DFT results

Q: What does RPBE on rescaled rev-vdW-DF2 geometries give for O in place of one Ni atom in the top plane of the ferromagnetic Ni(111) surface (oxygen relaxes away from the ideal site) (remark: the same calculation in rev-vdW-DF2 missed its lab check on pure metals; metastable, as the impurity lies lower away from the site)?
A: The E_f(O_Ni) referenced to H2O(g) − H2(g) and to FM bulk Ni is 1.63 eV and the segregation energy relative to the equivalent site 4.0 Å below the surface (negative if this site is favored) is -1.73 eV.

Task: estimate the transition-state theory on CCSD(T)//PBE0-D3(BJ) result for the gas-phase reaction GaH2(SH) → GaH + H2S (remark: not checked against measurements).
Answer: log10 of the first-order rate coefficient at the high-pressure limit, in s⁻¹, at 200 °C -11.7, log10 of the first-order rate coefficient at the high-pressure limit, in s⁻¹, at 300 °C -7.2 and log10 of the first-order rate coefficient at the high-pressure limit, in s⁻¹, at 400 °C -4.0

Q: What does HSE06 ΔSCF on r2SCAN geometries give for an O atom (neighbours Zn at 1.92 Å (which has 4 O), Zn at 1.97 Å (4 O), Zn at 2.06 Å (5 O), In at 2.14 Å (5 O)) in amorphous indium gallium zinc oxide with an atomic ratio of In:Ga:Zn = 3:1:2 (quenched structure 3, no defects) (remark: not checked against measurements; a learned potential made the glass)?
A: The O 1s BE shift vs. mean O BE of the defect-free film is -0.40 eV.

Task: estimate the RPBE ΔSCF on r2SCAN+rVV10 geometries result for a C atom (in C8H13Pt; bonded to H, 2 C and Pt; one of 4 alike) of the adsorbed product of the step Pt(MeCp)Me3 → Pt(MeCp)Me2* + Me* on Ru(0001) surface with a 1/4 ML p(2×2) oxygen adlayer in hcp hollow sites (0.99 nm⁻² coverage) (remark: not checked against measurements; the product may have lower forms).
Answer: core-level C 1s binding-energy shift (relative to C bonded to H, 2 C and Pt in gaseous Pt(MeCp)Me3, 1.43, 1.43 and 2.33 Å from its heavy neighbours, after adding the adsorbate-free surface's work function) -0.46 eV